Simulation summary

isolated TiO2(001) slab of 3 cation layers cleaved from bulk anatase (I41/amd), bare surfaces / LDA on r²SCAN+rVV10 geometries (remark: not checked against measurements; these methods wrongly put other TiO2 phases below rutile) / energy relative to the bulk rutile (P42/mnm) phase 752.3 meV per cation / energy of the crystal that it was cut from relative to the bulk rutile (P42/mnm) phase -35.8 meV per cation